Calculations on In4Hf3O12 (P1) with HSE yield an optical transition energy (median) of 10.22 eV.
Calculations on substitutional Te on the Se site in Sn3TiS6Se2 (R-3m) (1 out of 4) with HLE17 yield an optical transition energy (median) of 3.255 eV.
With r²SCAN, we obtain for YBiO3 (Pna2_1) an optical transition energy (median) of 6.998 eV.
Calculations on Ag2BeSiSe4 (I-4) with HSE yield an optical transition energy (median) of 6.374 eV.
Calculations on β-ruthenium tetraphosphide with MGGAC yield an optical transition energy (median) of 4.909 eV.
Calculations on TiCuNaF6 (P312) with HSE yield an optical transition energy (median) of 10.30 eV.
Calculations on PbSnGe4Si10 (Amm2) with B3LYP yield an optical transition energy (median) of 4.791 eV.
With r²SCAN, we obtain for ZnCdSe2 (Pmn21) an optical transition energy (median) of 5.417 eV and an E_mix (ref. ZnSe and CdSe, both P42/mnm) of 19.68 meV/atom.
With GGA-PBEsol, we obtain for substitutional Hf on the Ge site in ordered Ge1.5Si1.5N4 (P-6) (1 out of 6) an optical transition energy (median) of 8.416 eV.
With HSE, we obtain for Sb4SiSe2S6 (R3m) an optical transition energy (median) of 4.455 eV and an E_mix (ref. Sb4SiSe8 and Sb4SiS8, both F-43m) of 2.346 meV/atom.
With rev-vdW-DF2, we obtain for La2Bi2O4IBr3 (I4mm) an optical transition energy (median) of 5.665 eV and an E_mix (ref. LaBiO2I2 and LaBiO2Br2, both P4mm) of 17.17 meV/atom.
With GGA-PBEsol, we obtain for KAsF4 (C2) an optical transition energy (median) of 9.836 eV.